At the r2SCAN+rVV10 level, Cu2CdSnTeSe3 [Cm] shows an average volume per atom of 25.5 Å³/atom.

At the r2SCAN level, interstitial Cl in alpha-V₂C (remark: with one C atom pushed out of its site) shows a change in cell volume induced by one extra chlorine atom of 13.3 Å^3.

At the r2SCAN level, La2GeH2 [I4/mmm] shows a formation energy of -0.81 eV per atom.

At the r2SCAN level, Ti₄InN [Cmcm] shows a formation energy of -0.80 eV per atom.

At the r2SCAN level, ZrRh₂Au [P4/mmm] shows a density of 12.83 g/cm3, a decomposition energy (negative if stable) of -36 meV per atom, an atomization energy per atom of 5.72 eV per atom and an electronic density of states at the Fermi level N(E_F) of 0.72 per eV per atom.

At the r2SCAN level, a neutral missing O atom in Pb₃TiO₅ [P2₁] shows a total magnetic moment change ΔM upon vacancy formation of 0.00 Bohr magnetons.

According to r2SCAN, La₃Te₄ (211) [I4̄3d] has a r2SCAN-calculated hydrogen adsorption energy ΔE_H of -0.60 eV, an OOH adsorption energy using the regularized-restored SCAN (r²SCAN) functional of 1.032 eV and a r²SCAN adsorption energy difference ΔE_H − ΔE_OOH of -1.63 eV.

At the HSE06 level, Hg₂SiTe₄ [I4̄] shows a theoretical band-gap energy of 1.26 eV.

At the the study of adsorption in HSE06 (starting from r2SCAN's structures) level, La₂W₂O₉ (001) [P1̄] (slab: large) shows a HSE06 adsorption energy of OH of 1.91 eV.

According to r2SCAN, MnFe₃ (110) [P4/mmm] has a specific surface energy of 2.15 J m-2.

At the r2SCAN level, Nb₁₁Ga₄ [P2/m] shows a theoretical band-gap energy of 0.00 eV.

At the r2SCAN level, Rb2Bi4Se7 [P21/m] shows a shear modulus of 16 GPa and a Young's modulus of 41 GPa.